First-principles data

Compound  System  Theory  Remark  Relative energy with respect to the ferroelectric Pca2_1 phase [meV per formula unit]
La-doped antipolar orthorhombic Pbca Hf0.5Zr0.5O2 with 6.25% La on the cation sites and 1.56% charge-compensating O vacancies on the O sites  fully relaxed Hf15Zr15La2O63 supercell, one special quasi-random structure  r2SCAN  not checked against measurements  -6.0